Calculated properties

| Compound | Symmetry | System | Theory | Remark | Result |
|---|---|---|---|---|---|
| Ti3GaVSe8 | R3m | - | PET-OMat-S (machine-learned potential) | - | lowest Γ-point phonon frequency excluding acoustic modes (imaginary reported as negative) 83.09 cm⁻¹ |
| rhombohedral ordered Hf0.75Zr0.25O2 | R-3m | - | DFT-r2SCAN | - | calculated bandgap 4.07 eV |
| tetragonal Pd2Ga | I4/mcm | - | DFT-HSE06 | - | density of states within about 0.2 eV of the Fermi energy 0.301 states/eV per atom |
| triclinic In2AlGaSe4 | P1 | - | DFT (LDA) | - | calculated minimum direct energy gap 0.776 eV |
| Mn2Ga2S5 | P-3m1 | spins ferromagnetic | r2SCAN+rVV10 | - | V/N 19.9 Å³/atom |
| HfCo8 | I4/mmm | spins alternating (001) planes | TM | - | magnetic moment 0.00 Bohr magnetons per atom |
| orthorhombic MnPt4Cd3 | Pmmm | - | DFT-r2SCAN | - | density of states within about 0.2 eV of the Fermi energy 0.243 states/eV per atom; degree of spin polarisation around E_F -6.72 %; maximum local spin moment 4.299 μB |
| tetragonal ZrAgGe | I4/mmm | - | PET-OMat-S (machine-learned potential) | without LO-TO splitting | maximum zone-center phonon frequency (no LO-TO splitting) 212 cm⁻¹ |
| tetragonal CaScAl6 | P4/mmm | - | DFT-r2SCAN | - | E_form -0.31 eV/atom |
| Co5Pt4Ni | Pmmm | - | DFT (LDA) | - | density of states within about 0.2 eV of the Fermi energy 1.167 states/eV per atom; degree of spin polarisation around E_F -56.61 %; G_Hill 131.8 GPa; VRH Young's modulus 340.4 GPa; maximum local spin moment 1.740 μB; magnetocrystalline anisotropy per atom (positive favours an easy axis over an easy plane) -0.036 meV/atom |
| tetragonal Ca3In2O6 | I4/mmm | at 12 GPa | DFT (LDA) | - | V/N 12.8 Å³/atom |
| orthorhombic Lu2Pt3Pd3 | Pmmm | - | LAK | - | density of states within about 0.2 eV of the Fermi energy 0.682 states/eV per atom |
| KBa2BiO5 | Immm | -1.5% biaxial strain in the (010) plane | DFT-HSE06 | - | calculated minimum direct energy gap 3.238 eV; elastic strain energy 4.731 meV/atom; mean in-plane stress (negative in compression) -2.746 GPa |
| VFe2Ge | I4/mmm | - | PET-OMat-S (machine-learned potential) | - | single-crystal elastic constant C44 92.97 GPa; isotropic Poisson ratio (VRH) 0.336; isotropic aggregate V_P 6.419 km s⁻¹; transverse elastic wave velocity in the polycrystal 3.193 km s⁻¹; Debye temperature (elastic) 469.8 K |
| cubic In4Sn4Bi3Sb | P-43m | - | AM05 | - | E_form 0.10 eV/atom |
| Hf2CrIr | P4/mmm | - | PBEsol+DMFT | - | max. long-lived d moment (PM state) 0.947 μB; maximum equal-time d-shell moment 2.172 μB; m*/m_band 1.638 |